HSE06@PBE predicts that BiAlO3 (I4/mcm) (at 16 GPa) has a calculated minimum direct band gap of 2.744 eV.

PBEsol gives Sc5InN6 (P2/m) a CBM effective mass of 0.25 m0.

r2SCAN+rVV10 gives titanium orthosilicate (TiSiO4) (P63mc) (remark: without LO-TO splitting) a highest optical phonon frequency at Γ of 1154 cm⁻¹.

PBEsol gives NiAl7 (C2/m) (-0.75% biaxial strain in the (001) plane) a ΔE vs. the undeformed cell of 0.875 meV/atom and a ⟨σ∥⟩ (tension positive) of -1.375 GPa.

PBE gives BaSc2Si2O8 (P-3c1) (remark: doubtful) a directionally averaged hole effective mass (harmonic mean) of 6.748 m0.

PBEsol gives ScTi3N4 (Cmmm) a unit-cell parameter a of 6.033 Å, a b of 8.522 Å, a lattice parameter c of 3.010 Å, a calculated density of 5.248 g/cc and an average nearest-neighbor distance ⟨dNN⟩ of 2.113 Å.

vdW-DF-cx predicts that W2MoC2Si (Amm2) (+2.25% shear strain between [001] and [010]) has a calculated band gap Eg of 0.00 eV.

PBEsol gives HfNbTi2Si4 (Pmmm) (+2% biaxial strain in the (001) plane) a longest Si–neighbour distance in the first coordination sphere of 2.982 Å and a strain component in the direction normal to (001) of -2.041 %.

PBE gives Y3ScCu4 (Im-3m) (+1.5% biaxial strain in the (001) plane) a calculated band gap Eg of 0.00 eV.

WC gives Hf5ZrN6 (C2/m) (-3% biaxial strain in the (001) plane) a density of states within about 0.4 eV of the Fermi energy of 0.283 states/eV per atom.

PBEsol predicts that α-LiAlO2 (R-3m) (-0.5% uniaxial strain along [0001]) has an average strain perpendicular to the loading direction of 0.033 %.

LDA predicts that TaVSi4 (P2) (+1% biaxial strain in the (001) plane) has a longest Si–neighbour distance in the first coordination sphere of 3.215 Å and a strain component in the direction normal to (001) of -0.444 %.

SevenNet-0 (machine-learned potential) predicts that MoNbRe2 (C2/m) (remark: without LO-TO splitting) has a highest optical phonon frequency at Γ of 203 cm⁻¹.

PBE gives SrAl2SnO6 (R32) a calculated density of 5.493 g/cc, an average nearest-neighbor distance ⟨dNN⟩ of 1.983 Å, a unit-cell parameter a of 5.317 Å, a lattice parameter c of 13.20 Å and a mean Al-site bond distance (CN = 3) of 1.855 Å.

PBE gives ordered PtSn0.5Si0.5 (Pmc21) an E_form of -0.47 eV atom⁻¹.

LDA gives NbMo2CN2 (P-6m2) a density of states within about 0.2 eV of the Fermi energy of 0.287 states/eV per atom.